- hexagonal LuC₈ (#191): DFT-r2SCAN mean density of states in a window of roughly ±0.2 eV centred on EF 0.177 states/eV per atom
- Au2Pd2SnSb (I4mm): DFT-r2SCAN mean density of states in a window of roughly ±0.2 eV centred on EF 0.440 states/eV per atom
- tetragonal ZrTa (#129), fixed ZrMo cell: HSE03 mean density of states in a window of roughly ±0.2 eV centred on EF 1.012 states/eV per atom, ⟨vF⟩ 4.497 10⁵ m/s
- monoclinic ordered ScAl₀.₂₅Ga₀.₇₅ (#8), P = 10 GPa: DFT-HSE06 mean density of states in a window of roughly ±0.2 eV centred on EF 0.690 states/eV per atom
- cubic PdSn₂ (#225), -3% [001] uniaxial strain: MS0 mean density of states in a window of roughly ±0.2 eV centred on EF 0.345 states/eV per atom, ⟨vF⟩ 9.846 10⁵ m/s, uniaxial stress σ (positive in tension) -2.599 GPa
- orthorhombic LaNiO₃ (#74), [010], [001] shear strain component = +1.5%: optB88-vdW mean density of states in a window of roughly ±0.2 eV centred on EF 0.312 states/eV per atom
- HfTaV4 (F-43m): HISS+SOC mean density of states in a window of roughly ±0.2 eV centred on EF 1.135 states/eV per atom
- Ba2Ag3Ga (Pmm2): DFT-r2SCAN mean density of states in a window of roughly ±0.2 eV centred on EF 0.613 states/eV per atom
- orthorhombic Ba₂Au₃Si (#25): DFT-HSE06 mean density of states in a window of roughly ±0.2 eV centred on EF 0.410 states/eV per atom
- Si3C (Pmn21), -1.5% biaxial strain in the (100) plane, other dimensions held: AM05 mean density of states in a window of roughly ±0.2 eV centred on EF 0.113 states/eV per atom, strain energy Es 7.514 meV/atom, direction-averaged in-plane stress σip (positive for tension) -5.644 GPa
- tetragonal LaFeSi₃ (#107): DFT (LDA) mean density of states in a window of roughly ±0.2 eV centred on EF 0.457 states/eV per atom
- trigonal Ga₃AlN₃As (#156), [1-100], [11-20] shear strain component = +3.6%: DFT-PBEsol mean density of states in a window of roughly ±0.2 eV centred on EF 0.146 states/eV per atom, tangential stress 2.736 GPa